Q: What does HSE06 give for praseodymium on the barium site in Ba1 N10 Si7 (space group #7) (remark: 4f levels left out)?
A: The transition level above valence band (+1/0) is 3.82 eV, the transition level below conduction band (+1/0) is 1.45 eV, the transition level above valence band (0/-1) is 4.43 eV, the transition level below conduction band (0/-1) is 0.85 eV, the transition level above valence band (-1/-2) is 4.69 eV and the transition level below conduction band (-1/-2) is 0.58 eV.

Task: estimate the r²SCAN with HSE06 band edges result for an arsenic vacancy in As1 F1 Hg2 O4 (space group #15) (remark: further charges may be stable).
Answer: transition level above valence band (-1/-2) 2.18 eV and transition level below conduction band (-1/-2) 0.03 eV